DFT results

crystal & symmetry & method & bulk modulus B [GPa] & measured \\
\hline
ferroelectric LiTaO3 & R3c & PET-OMAD-S (machine-learned potential) & 128 & bulk modulus = 125.9 GPa (single crystal, 298 K, constant E, Reuss value from measured single-crystal elastic constants) \\
YScAu$_{2}$O$_{6}$ & P2/m & DFT (PBEsol) & 141 & - \\
AgZn$_{3}$InTe$_{5}$ & P1 & DFT (r2SCAN) & 46 & - \\
BaCuAl$_{6}$ & P4/mmm & DFT (PBEsol) & 68 & - \\
YIn2ScO6 & P1 & SevenNet-0 (machine-learned potential) & 144 & - \\
La$_{2}$NbAsO$_{8}$ & I$\bar{4}$m2 & DFT (PBEsol) & 115 & - \\
Ca$_{2}$RhZn$_{3}$ & R$\bar{3}$m & PET-MAD-S 1.6 (machine-learned potential) & 70 & - \\
ScZrSnC & P$\bar{6}$m2 & DFT (PBEsol) & 119 & - \\